## interstitial O near the interface in model 2 of a-SiO2 on a-InGaZnO4, 5.2 Å deep in the amorphous InGaZnO4 measured from interface #2, number of bonds: 1 to O for charge +2 e, 1 to Si and 2 to Zn for charge -2 e
r2SCAN meta-GGA results
remark: one site in one model; a metastable level in HSE06; the glass itself may hold the carrier; the defect moves or rebonds away from this site; its depth differs with its charge; the same calculation in HSE06 missed its lab check
thermodynamic transition level ε(0/-1) relative to the valence band maximum of amorphous InGaZnO4: 0.79 eV